DFT results

[ωB97M-V//ωB97X-D3(BJ)] dissociation of SiFI3⁻ into SiI3 and F⁻ in the gas phase (remark: not checked against measurements): D(0 K) = 4.46 eV
[ωB97M-V//ωB97X-D3(BJ)] gas-phase dissociation MgCl(OSiMe3)⁻ → Mg(OSiMe3)⁻ + Cl (remark: not checked against measurements): D(0 K) = 4.16 eV
[ωB97M-V//ωB97X-D3(BJ)] gas-phase dissociation BH(OH2)⁻ (in loosely held pieces) → B(OH2)⁻ (as loosely held pieces) + H (remark: not checked against measurements; more diffuse functions might bind the anion more): D(0 K) = 1.49 eV
[ωB97M-V//ωB97X-D3(BJ)] the gas-phase dissociation AlMe2(CH2SiMe3)⁺ → AlMe2 + CH2SiMe3⁺ (rearranged) (remark: not checked against measurements): D(0 K) = 1.84 eV
[ωB97M-V//ωB97X-D3(BJ)] gas-phase dissociation CuCp(NMe3)⁺ → Cu(NMe3) + Cp⁺ (remark: not checked against measurements): D(0 K) = 4.95 eV
[ωB97M-V//ωB97X-D3(BJ)] Zn⁺ production from gas-phase ZnBr⁺ by loss of atomic bromine (remark: not checked against measurements): D(0 K) = 2.34 eV
[ωB97M-V//ωB97X-D3(BJ)] gas-phase reaction CF3Br⁻ → CF3⁻ + Br (remark: not checked against measurements): D(0 K) = 1.93 eV
[ωB97M-V//ωB97X-D3(BJ)] the gas-phase dissociation HfCl3(OEt)⁺ → HfCl3 + OEt⁺ (rearranged) (remark: not checked against measurements): D(0 K) = 1.29 eV
[ωB97M-V//ωB97X-D3(BJ)] the gas-phase dissociation Sn(OH)⁺ → Sn⁺ + OH (remark: not checked against measurements): D(0 K) = 4.07 eV
[ωB97M-V//ωB97X-D3(BJ)] gas-phase dissociation SnH3(NHtBu)⁺ → SnH3 + NHtBu⁺ (rearranged) (remark: not checked against measurements): D(0 K) = 0.03 eV
[ωB97M-V//ωB97X-D3(BJ)] gas-phase dissociation ZnEtBr⁺ → ZnEt + Br⁺ (remark: not checked against measurements): D(0 K) = 6.36 eV
[ωB97M-V//ωB97X-D3(BJ)] the gas-phase dissociation BH2(NH2)⁺ → BH(NH2)⁺ + H (remark: not checked against measurements): D(0 K) = 0.91 eV